Li2GeSe3 in Imm2, (001) in-plane biaxial strain of +2%, no out-of-plane cell relaxation; PET-MAD-S 1.6+D3(BJ) (machine-learned potential) (remark: without LO-TO splitting); highest zone-center phonon frequency: 356 cm⁻¹